Computed values

W2MoAl8 (space group C2/m), Cd substituting for Al (next to 7 Al and 5 W), 1 in 24 by r²SCAN → DOS near EF (about ±0.4 eV) 0.225 states/eV per atom
HfMn4As2 (space group P42/mnm), (001) surface, 9.4 Å film by HSE (remark: doubtful) → E_vac − EF 4.18 eV